crystal	symmetry	case	method	result
trigonal Sn₆GeC₅	P3m1, no. 156	-	PET-OMat-S (machine-learned potential)	volume 19 Å^3/atom
tetragonal Sc₃IrZn₂	I4/mmm, no. 139	+2% biaxial strain in the (001) plane	DFT-PBEsol	DOS near EF (about ±0.4 eV) 0.610 states/eV per atom; E_strained − E_unstrained 6.735 meV atom⁻¹; mean in-plane stress (negative in compression) 3.194 GPa